Calculated properties

PBEsol+D3 predicts that a Ca-for-Sr substitution (Ca<sub>Sr</sub>) (14-fold site) in Sr<sub>5</sub>Bi<sub>2</sub>O<sub>2</sub> (space group P4/mmm) (1 in 20) has a substitution energy of -0.2 eV.
DFT-r2SCAN predicts that a (001)-oriented film of calcium iridate (about 10 Å thick, with S for the outermost O) has a net magnetic moment of 0.2 μB per atom.
DFT-HSE06 predicts that a Be-for-Sn substitution (Be<sub>Sn</sub>) in orthorhombic cadmium stannate (1 in 4) (remark: doubtful) has a computed widest gap near the Fermi level of 0.968 eV.
PET-OMAD-S (machine-learned potential) predicts that V<sub>3</sub>Ru (space group Fm-3m) has a volume of 13 Å³ per atom.
MVS predicts that a two-dimensional crystal of ordered W<sub>0.5</sub>Mo<sub>0.5</sub>S<sub>2</sub> (space group Cm) (1 layer) has an ionization potential of 6.2 eV.
DFT-r2SCAN predicts that an Au-for-Ge substitution (Au<sub>Ge</sub>) in Hf<sub>2</sub>Ge (space group I4/mcm) (1 in 8) (remark: doubtful: it includes the strain energy of another functional's geometry) has a substitution energy of 1.5 eV.
DFT-PBEsol gives a neutral N-site vacancy (V<sub>N</sub>) (2-fold site) in HPN<sub>2</sub> (space group P2<sub>1</sub>2<sub>1</sub>2<sub>1</sub>) (32-atom cell) a net spin moment of the cell of 1 μB and a largest spin moment on one atom of 0.121 μB.
r²SCAN+SOC predicts that the (100) surface of Hf<sub>4</sub>NbC<sub>5</sub> (space group I4/m) (14.5 Å film) has a density of states within about 0.2 eV of the Fermi level of 0.192 states/eV per atom.